{"formula": "IrCp(CO)2 adsorbed on Ir(100)", "xc": "r²SCAN+rVV10//rev-vdW-DF2", "remark": "the same calculation in rev-vdW-DF2 missed its lab check; an adsorbate's ring lies on the surface, and has nearly left its metal", "adsorption energy (negative if bound) [eV]": -5.28, "formation energy (against Ir(s), CH4(g), H2O(g) and H2(g)) [eV]": 6.34}
{"formula": "CH3CH(CH3)OH adsorbate on the Ru(0001) slab with a pre-existing adlayer of 1.9 Cp rings/nm²", "case": "periodic surface cell of 1.59 square nanometres", "xc": "rev-vdW-DF2", "remark": "this method missed its lab check on clean surfaces", "adsorption energy (negative if bound) [eV]": -0.71}
{"formula": "MeOH adsorbed on GaN(10-10), with one F on each top Ga and one H on each top N", "case": "undissociated, 1.01 molecules/nm²", "xc": "HSE06-D3//r²SCAN+rVV10", "remark": "not checked against measurements", "adsorption energy (negative if bound) [eV]": -0.80}
{"formula": "H2(ads) on PhEt/Mo(321) (PhEt coverage 1.8 nm⁻²)", "case": "1.67 nm² cell, PhEt: ethylbenzene", "xc": "RPBE//rev-vdW-DF2", "remark": "the same calculation in rev-vdW-DF2 missed its lab check on clean surfaces; it may split as it lands", "adsorption energy (negative if bound) [eV]": 0.00}
{"formula": "H2O on Rh(111) with 1.9 preadsorbed MeCp ligands per nm²", "case": "periodic surface cell of 1.57 square nanometres", "xc": "rev-vdW-DF2", "remark": "this method missed its lab check on clean surfaces", "adsorption energy (negative if bound) [eV]": -0.42}
{"formula": "octafluorocyclobutane adsorbed on aminated monoclinic HfO2(001), with 3.8 bridging NH2 and 3.8 bridging OH per nm²", "case": "undissociated, 0.95 molecules/nm²", "xc": "ωB97M-V//r²SCAN+rVV10", "remark": "not checked against measurements; the surface is metastable, as it has a lower form", "adsorption energy (negative if bound) [eV]": -0.51}
{"formula": "Ni(acac)2 adsorbed on Al/Ni-terminated NiAl(110) precovered with 1.2 acac per nm²", "case": "1.64 nm² cell, acac: acetylacetonate", "xc": "optB88-vdW//rev-vdW-DF2", "remark": "the same calculation in rev-vdW-DF2 missed its lab check on clean surfaces", "adsorption energy (negative if bound) [eV]": -2.41, "change in adsorption energy from the clean surface (positive if weaker) [eV]": -0.38}